Computed values

Crystal & Symmetry & Method & Result \\
\hline
CaFe3Ge2 & P63/mmc & r2SCAN meta-GGA & spectral extent of optical hyperbolicity 0.00 eV; mean imaginary dielectric constant ε₂ due to interband transitions at wavelengths of 800 to 2500 nm 27 \\
Ni2SiP & P21/c & r2SCAN meta-GGA & average atomic basin volume of nickel from Bader analysis 10.9 Å^3; average atomic basin volume of silicon from Bader analysis 12.4 Å^3; average atomic basin volume of phosphorus from Bader analysis 14.2 Å^3 \\
Mg3W2Al18 & Fd-3m & r2SCAN meta-GGA & absorption cross section per particle volume (C_abs/V) for a small sphere immersed in water, 400 to 700 nm 8.3 μm²/μm³; absorption cross section per particle volume (C_abs/V) for a small sphere immersed in water, 700 to 1350 nm 2.7 μm²/μm³ \\
LaCuNb2O7Cl & Pbam & HSE06 hybrid DFT & largest magnitude of the magnetisation integrated over one Cu-centred atomic sphere 0.71 μ_B; largest magnitude of the magnetisation integrated over one Cl-centred atomic sphere 0.14 μ_B \\
Zr2AlAs & Amm2 & r2SCAN meta-GGA & V/N 19 Å^3/atom \\
HoCu4In & F-43m & r2SCAN meta-GGA & reflectivity (450 nm) 62 %; reflectivity (550 nm) 71 %; reflectivity (633 nm) 74 %; reflectivity (650 nm) 74 % \\
La2PdGa4Al3 & P-4m2 & r2SCAN meta-GGA & nearest-neighbour Ga–Al distance 2.52 angstrom; nearest-neighbour Pd–Ga distance 2.58 angstrom; nearest-neighbour La–Al distance 3.30 angstrom \\
Mg2TiIr5Si2 & P4/mbm & r2SCAN meta-GGA & Ti-3d N(EF) per eV per Ti atom 0.26; Ir-5d N(EF) per eV per Ir atom 0.24; Si-3p N(EF) per eV per Si atom 0.17 \\
CsLiIn2Cl8 & R-3 & r2SCAN+rVV10 & V/N 27 Å^3/atom \\
ZnAl14Si & Amm2 & r2SCAN meta-GGA & unscreened intraband plasma energy 9.08 eV; lowest principal unscreened plasma frequency 8.77 eV; first (lowest) plasmon energy 16.14 eV; localised surface plasmon Q factor (−ε1/ε2) for 633 nm light 2.4; solar absorptance of an opaque sample 9 %; visible light transmission (VLT) through a 10 nm film 7 % \\
FrK2TaTe4 & I-42m & r2SCAN+rVV10 shifted to the HSE06 gap & calculated energy difference ΔE (absorption onset minus band gap) 0.05 eV; photon energy at which the direct absorption coefficient reaches 10 μm⁻¹ 2.45 eV; linear absorption coefficient (direct transitions, 589 nm) 2.5 per μm; limiting efficiency of a 0.5-micrometre-thick solar cell based on the direct absorption spectrum 22.9 % \\
YPSe2S2 & P-1 & r2SCAN+rVV10 & effective electron mass along a direction 9° from [010] 0.48 m0; electron effective mass at 14° from the normal to the bc plane 0.81 m0; electron m* at 13° relative to the a–b plane normal 7.0 m0 \\